FeNi (space group Pm-3m) / PBE / density of states within about 0.2 eV of the Fermi level: 1.586 states/eV per atom / spin polarisation near the Fermi level: -80.83 % / largest spin moment on one atom: 2.784 μB / energy relative to the CuPt type structure: 75.97 meV/atom [expt.: Fe0.5Ni0.5 (alloy, Fm-3m): ordered moment = 2.6 μB (for Fe, neutron diffraction and magnetometry)]